Task: estimate the r2SCAN+rVV10 result for triclinic Rb1 Se3 Si1 in P-1.
Answer: effective hole mass along a direction tilted 21° from the normal to the b–c plane 0.87 m0, hole effective mass at 22° from [10−1] 2.5 m0 and hole effective mass at 11° from [1−11] 4.0 m0

Q: What does r2SCAN+rVV10 give for orthorhombic Ba2 O1 Te1 in Cmcm?
A: The hole effective mass along a is 0.23 m0, the hole effective mass along c is 1.8 m0 and the hole effective mass along the b axis is 12 m0.

Q: What does r2SCAN+rVV10 give for Pb(AsF6)F in P-1?
A: The effective hole mass along a direction tilted 5° from the normal to the b–c plane is 3.2 m0 and the hole effective mass at 2° from [011] is 4.5 m0.

Q: What does r2SCAN+rVV10 give for monoclinic C11H16Cl2N2OPd in C2?
A: The hole effective mass along a is 3.1 m0.

Q: What does DFT-r2SCAN give for trigonal O8 Sr1 Ti1 V2 in P-3m1?
A: The hole effective mass mh* in the (001) plane is 1.4 m0.

Task: estimate the DFT-r2SCAN result for triclinic Al2 Ba1 S6 Si1 in P1.
Answer: hole effective mass at 13° from [111] 1.3 m0, hole effective mass at 12° from [10−1] 2.9 m0 and hole effective mass at 13° from [1−11] 5.6 m0

Task: estimate the r2SCAN+rVV10 result for monoclinic C5H5CuIN3O2 in P2_1/c.
Answer: hole effective mass along a 0.39 m0 and hole effective mass along the b axis 2.1 m0

Q: What does r2SCAN+rVV10 give for monoclinic C12H14O7 in P2_1?
A: The hole effective mass along a is 7.6 m0.

Task: estimate the r2SCAN+rVV10 result for orthorhombic HgCl2·H2O in Cmc2_1.
Answer: hole effective mass along c 0.99 m0, hole effective mass along the b axis 6.3 m0 and hole effective mass along a 12 m0

Q: What does DFT-r2SCAN give for monoclinic Cd1 F11 Na1 Zr2 in C2/m?
A: The hole effective mass along the b axis is 1.0 m0 and the hole effective mass along c is 31 m0.

Task: estimate the r2SCAN+U result for LiNi2O4 in Imma.
Answer: hole effective mass along c 1.4 m0, hole effective mass along the b axis 2.5 m0 and hole effective mass along a 3.4 m0

Task: estimate the r2SCAN+rVV10 result for triclinic C17H12ClNO5 in P-1.
Answer: hole effective mass along [110] 16 m0 and hole effective mass at 20° from [1−10] 25 m0